Simulation summary

At the PBEsol level, the (100) surface of InAl2P2Sb (Imm2) (12.3 Å film) shows an ionization potential (IP) of 4.96 eV.
At the r2SCAN level, a (010)-oriented surface of beta-silver gallium oxide (14.2 Å thick) shows an ionization potential (IP) of 6.30 eV.
According to HISS, a (010)-oriented surface of Cs₂SrSn₂Se₄ (C2/m, No. 12) (6.3 Å thick) (remark: doubtful: the cells may differ in a second way, such as a distortion that only some of them made, so their differences needn't come from the stated change) has an ionization potential (IP) of 4.95 eV.
At the r2SCAN+D3(BJ) level, an ultrathin sheet of TiS₂I₂ (C2/m, No. 12) (number of layers: 2) shows an ionization potential (IP) of 6.06 eV.
According to HISS, the (11-20) surface of MgPbSnS3 (P3m1) (4.0 Å film) has an ionization potential (IP) of 5.79 eV.
At the LDA level, an ultrathin sheet of HfPt₄S₂Se₈ (Cm, No. 8) (number of layers: 2) (remark: doubtful) shows an ionization potential (IP) of 5.50 eV.
According to LDA, the (110) surface of VN (I41md) (7.5 Å film) has an ionization potential (IP) of 3.64 eV.
At the vdW-DF-C09 level, sulfur replacing iodine (S_I) in a sheet of Ca₂MnI₆ (substituted fraction x = 1/24) (remark: doubtful) shows an ionization potential (IP) of 6.04 eV.